rutile-structured TiO2 with 1 strontium substituted for titanium and 1 missing oxygen atom per 12 formula units, most stable configuration found, cell and ions fully relaxed, P1 symmetry, ideal rutile axes (a ≤ b) | PBEsol (remark: the same calculation in r2SCAN+rVV10 missed its lab check; the rutile cell is probably only metastable; the rutile cell is partly reconstructed; the rutile cell can't hold a distortion that may lower it; the cell is polar, so this may be a frozen ferroelectric's response; undoped rutile TiO2 comes out much too soft) | soft-mode frequency along a: 77 cm-1 | soft-mode frequency along b: 77 cm-1 | soft-mode frequency along c: 77 cm-1 | soft-mode share of the ionic permittivity along a: 0.11 | soft-mode share of the ionic permittivity along b: 0.23 | soft-mode share of the ionic permittivity along c: 0.12
Ruddlesden-Popper Ba5Sn4O13, stress-free, space group I4/mmm, the ideal Ruddlesden-Popper cell's axes a ≤ b | r2SCAN+rVV10 (remark: this method missed its lab check) | soft-mode frequency along a: 134 cm-1 | soft-mode frequency along b: 134 cm-1 | soft-mode frequency along c: 142 cm-1 | soft-mode share of the ionic permittivity along a: 0.30 | soft-mode share of the ionic permittivity along b: 0.30 | soft-mode share of the ionic permittivity along c: 0.33
Ruddlesden–Popper (RP) compound Ca4Hf3O10, (001) film, 0% epitaxial strain, P21/c phase, ideal RP cell axes, a ≤ b | PBEsol (remark: the same calculation in r2SCAN+rVV10 missed its lab check; the Ruddlesden-Popper cell can't hold tilts that may lower it; r2SCAN+rVV10 missed a lab check of how strain shifts anatase's soft mode) | soft-mode frequency along a: 171 cm-1 | soft-mode frequency along b: 171 cm-1 | soft-mode frequency along c: 75 cm-1 | soft-mode share of the ionic permittivity along a: 0.14 | soft-mode share of the ionic permittivity along b: 0.14 | soft-mode share of the ionic permittivity along c: 0.13
perovskite-type BaTiO3 in which magnesium replaces 1 of the titanium atoms and lanthanum replaces 2 of the barium atoms in 8 formula units, most favourable arrangement found, vanishing stress tensor, Amm2, pseudocubic setting with a ≤ b ≤ c | LDA (remark: the same calculation in r2SCAN+rVV10 missed its lab check; functionals disagree on whether it's polar; the cell is polar, so this may be a frozen ferroelectric's response) | soft-mode frequency along a: 41 cm-1 | soft-mode frequency along b: 150 cm-1 | soft-mode frequency along c: 150 cm-1 | soft-mode share of the ionic permittivity along a: 0.91 | soft-mode share of the ionic permittivity along b: 0.22 | soft-mode share of the ionic permittivity along c: 0.22
Al/Nb co-substituted Sr5Ti4O13 (Ruddlesden-Popper phase, 1 Al and 1 Nb replacing Ti in 2 f.u.), lowest-energy configuration found, zero stress, SG C2, ideal RP-cell axes a ≤ b | r2SCAN+rVV10 (remark: this method missed its lab check) | soft-mode frequency along a: 97 cm-1 | soft-mode frequency along b: 96 cm-1 | soft-mode frequency along c: 171 cm-1 | soft-mode share of the ionic permittivity along a: 0.26 | soft-mode share of the ionic permittivity along b: 0.25 | soft-mode share of the ionic permittivity along c: 0.20
perovskite SrZrO3 with 4 Hf for Zr in 8 formula units, one quasi-random cell, stress-free, space group P-1, pseudocubic axes a ≤ b ≤ c | r2SCAN+rVV10 (remark: this method missed its lab check) | soft-mode frequency along a: 135 cm-1 | soft-mode frequency along b: 143 cm-1 | soft-mode frequency along c: 214 cm-1 | soft-mode share of the ionic permittivity along a: 0.14 | soft-mode share of the ionic permittivity along b: 0.12 | soft-mode share of the ionic permittivity along c: 0.18
perovskite-type BaTiO3/BaZrO3 superlattice with (001) interfaces, 2 and 2 cation planes in turn, stress-free, space group Pnc2, pseudocubic axes a ≤ b | LDA (remark: the same calculation in r2SCAN+rVV10 missed its lab check; the cell is polar, so this may be a frozen ferroelectric's response) | soft-mode frequency along a: 134 cm-1 | soft-mode frequency along b: 134 cm-1 | soft-mode frequency along c: 148 cm-1 | soft-mode share of the ionic permittivity along a: 0.12 | soft-mode share of the ionic permittivity along b: 0.12 | soft-mode share of the ionic permittivity along c: 0.28
rock-salt MgO with 2 Zr for Mg and 2 Mg vacancies in 16 formula units, lowest arrangement found, stress-free, space group C2/m, pseudocubic axes a ≤ b ≤ c | r2SCAN+rVV10 (remark: this method missed its lab check) | soft-mode frequency along a: 384 cm-1 | soft-mode frequency along b: 240 cm-1 | soft-mode frequency along c: 240 cm-1 | soft-mode share of the ionic permittivity along a: 0.15 | soft-mode share of the ionic permittivity along b: 0.24 | soft-mode share of the ionic permittivity along c: 0.24
anatase TiO2 supercell of 8 formula units with 2 Ti replaced by In and 1 O vacancy, lowest-energy configuration found, zero stress, space group P1, axes of the ideal anatase cell with a ≤ b | r2SCAN+rVV10 (remark: this method missed its lab check; the anatase cell is probably only metastable; the anatase cell may be better seen as another phase, as it has trigonal-prismatic sites; the anatase cell is partly reconstructed) | soft-mode frequency along a: 94 cm-1
perovskite-type BaZrO3 in which magnesium replaces 1 of the barium atoms in 8 formula units, stress-free, space group Amm2, pseudocubic axes a ≤ b ≤ c | r2SCAN+rVV10 (remark: this method missed its lab check; the cell is polar, so this may be a frozen ferroelectric's response) | soft-mode frequency along a: 220 cm-1 | soft-mode frequency along b: 226 cm-1 | soft-mode frequency along c: 226 cm-1 | soft-mode share of the ionic permittivity along a: 0.54 | soft-mode share of the ionic permittivity along b: 0.17 | soft-mode share of the ionic permittivity along c: 0.17
perovskite-type SrHfO3 in which tin replaces 4 of the hafnium atoms in 8 formula units, single SQS realization in space group P-1, no external stress, a ≤ b ≤ c in the pseudocubic frame | LDA (remark: the same calculation in r2SCAN+rVV10 missed its lab check) | soft-mode frequency along a: 140 cm-1 | soft-mode frequency along b: 147 cm-1 | soft-mode frequency along c: 226 cm-1 | soft-mode share of the ionic permittivity along a: 0.18 | soft-mode share of the ionic permittivity along b: 0.14 | soft-mode share of the ionic permittivity along c: 0.19
perovskite SrZrO3 with 2 Nd for Sr and 1 Sr vacancy in 8 formula units, lowest arrangement found, stress-free, space group Pm, pseudocubic axes a ≤ b ≤ c | PBEsol (remark: the same calculation in r2SCAN+rVV10 missed its lab check; the cell is polar, so this may be a frozen ferroelectric's response) | soft-mode frequency along a: 89 cm-1 | soft-mode frequency along b: 113 cm-1 | soft-mode frequency along c: 191 cm-1 | soft-mode share of the ionic permittivity along a: 0.17 | soft-mode share of the ionic permittivity along b: 0.10 | soft-mode share of the ionic permittivity along c: 0.14
perovskite-phase SrZrO3 with 1 yttrium substituted for zirconium and 1 hydrogen interstitial for every 8 formula units, minimum-energy configuration among those sampled, fully optimized, P1 symmetry, a ≤ b ≤ c in pseudocubic notation | r2SCAN+rVV10 (remark: this method missed its lab check; the cell is polar, so this may be a frozen ferroelectric's response) | soft-mode frequency along a: 219 cm-1 | soft-mode frequency along b: 216 cm-1 | soft-mode frequency along c: 68 cm-1 | soft-mode share of the ionic permittivity along a: 0.25 | soft-mode share of the ionic permittivity along b: 0.16 | soft-mode share of the ionic permittivity along c: 0.12
Ruddlesden-Popper Sr4Ti3O10 with 4 Ba for Sr in 2 formula units, lowest arrangement found, stress-free, space group Fmm2, the ideal Ruddlesden-Popper cell's axes a ≤ b | PBEsol (remark: the same calculation in r2SCAN+rVV10 missed its lab check; functionals disagree on whether it's polar; the cell is polar, so this may be a frozen ferroelectric's response) | soft-mode frequency along a: 75 cm-1 | soft-mode frequency along b: 75 cm-1 | soft-mode frequency along c: 128 cm-1 | soft-mode share of the ionic permittivity along a: 0.20 | soft-mode share of the ionic permittivity along b: 0.20 | soft-mode share of the ionic permittivity along c: 0.12
perovskite-type BaTiO3 in which lanthanum replaces 1 of the barium atoms and nitrogen replaces 1 of the oxygen atoms in 8 formula units, most stable configuration found, fully relaxed, monoclinic Cm, pseudocubic a ≤ b ≤ c | PBEsol (remark: the same calculation in r2SCAN+rVV10 missed its lab check; the cell is polar, so this may be a frozen ferroelectric's response) | soft-mode frequency along a: 70 cm-1 | soft-mode frequency along b: 70 cm-1 | soft-mode frequency along c: 73 cm-1 | soft-mode share of the ionic permittivity along a: 0.19 | soft-mode share of the ionic permittivity along b: 0.19 | soft-mode share of the ionic permittivity along c: 0.13
8-formula-unit perovskite SrZrO3 cell containing 2 H in interstitial positions and 1 vacant Sr site, cell relaxed to zero stress, most favorable configuration found, in space group Pm, pseudocubic coordinate system with a ≤ b ≤ c | PBEsol (remark: the same calculation in r2SCAN+rVV10 missed its lab check; the cell is polar, so this may be a frozen ferroelectric's response) | soft-mode frequency along a: 84 cm-1 | soft-mode frequency along b: 182 cm-1 | soft-mode frequency along c: 129 cm-1 | soft-mode share of the ionic permittivity along a: 0.20 | soft-mode share of the ionic permittivity along b: 0.14 | soft-mode share of the ionic permittivity along c: 0.11
Zn/Ta co-substituted rutile TiO2 (2 Zn and 4 Ta per 12 f.u., each replacing one Ti), lowest arrangement found, stress-free, space group Cmmm, the ideal rutile cell's axes a ≤ b | PBEsol (remark: the same calculation in r2SCAN+rVV10 missed its lab check; undoped rutile TiO2 comes out much too soft) | soft-mode frequency along a: 55 cm-1 | soft-mode frequency along b: 55 cm-1 | soft-mode frequency along c: 105 cm-1 | soft-mode share of the ionic permittivity along a: 0.35 | soft-mode share of the ionic permittivity along b: 0.35 | soft-mode share of the ionic permittivity along c: 0.52
perovskite-type SrZrO3 in which tantalum replaces 1 of the zirconium atoms and nitrogen replaces 1 of the oxygen atoms in 8 formula units, minimum-energy configuration among those sampled, fully optimized, P1 symmetry, a ≤ b ≤ c in pseudocubic notation | PBEsol (remark: the same calculation in r2SCAN+rVV10 missed its lab check; the cell is polar, so this may be a frozen ferroelectric's response) | soft-mode frequency along a: 200 cm-1 | soft-mode frequency along b: 191 cm-1 | soft-mode frequency along c: 214 cm-1 | soft-mode share of the ionic permittivity along a: 0.21 | soft-mode share of the ionic permittivity along b: 0.14 | soft-mode share of the ionic permittivity along c: 0.09
In/Mo co-substituted rutile TiO2 (2 In and 1 Mo per 16 f.u., each replacing one Ti), most stable configuration found, cell and ions fully relaxed, P1 symmetry, ideal rutile axes (a ≤ b) | LDA (remark: the same calculation in r2SCAN+rVV10 missed its lab check; the rutile cell can't hold a distortion that may lower it; undoped rutile TiO2 comes out much too soft) | soft-mode frequency along a: 140 cm-1 | soft-mode frequency along b: 128 cm-1 | soft-mode frequency along c: 77 cm-1 | soft-mode share of the ionic permittivity along a: 0.22 | soft-mode share of the ionic permittivity along b: 0.18 | soft-mode share of the ionic permittivity along c: 0.33
Ruddlesden-Popper Sr4Ti3O10 with 1 Ca for Sr in 2 formula units, stress-free, space group P1, the ideal Ruddlesden-Popper cell's axes a ≤ b | r2SCAN+rVV10 (remark: this method missed its lab check; the cell is polar, so this may be a frozen ferroelectric's response) | soft-mode frequency along a: 76 cm-1 | soft-mode frequency along b: 87 cm-1 | soft-mode frequency along c: 187 cm-1 | soft-mode share of the ionic permittivity along a: 0.15 | soft-mode share of the ionic permittivity along b: 0.19 | soft-mode share of the ionic permittivity along c: 0.17
anatase TiO2 with 2 Y for Ti and 1 O vacancy in 24 formula units, lowest arrangement found, stress-free, space group Pm, the ideal anatase cell's axes a ≤ b | LDA (remark: the same calculation in r2SCAN+rVV10 missed its lab check) | soft-mode frequency along a: 247 cm-1 | soft-mode frequency along b: 32 cm-1 | soft-mode frequency along c: 300 cm-1 | soft-mode share of the ionic permittivity along a: 0.35 | soft-mode share of the ionic permittivity along b: 0.72 | soft-mode share of the ionic permittivity along c: 0.23
perovskite KNbO3, (111) film at +2% biaxial strain, space group Cm, pseudocubic axes a ≤ b ≤ c | LDA (remark: the same calculation in r2SCAN+rVV10 missed its lab check; the cell is polar, so this may be a frozen ferroelectric's response; r2SCAN+rVV10 missed a lab check of how strain shifts anatase's soft mode) | soft-mode frequency along a: 212 cm-1 | soft-mode frequency along b: 189 cm-1 | soft-mode frequency along c: 189 cm-1 | soft-mode share of the ionic permittivity along a: 0.62 | soft-mode share of the ionic permittivity along b: 0.54 | soft-mode share of the ionic permittivity along c: 0.54
perovskite-type BaTiO3/BaSnO3 superlattice with (001) interfaces, 1 and 1 cation planes in turn, stress-free, space group Amm2, pseudocubic axes a ≤ b | r2SCAN+rVV10 (remark: this method missed its lab check) | soft-mode frequency along a: 272 cm-1 | soft-mode frequency along b: 272 cm-1 | soft-mode frequency along c: 151 cm-1 | soft-mode share of the ionic permittivity along a: 0.30 | soft-mode share of the ionic permittivity along b: 0.30 | soft-mode share of the ionic permittivity along c: 0.19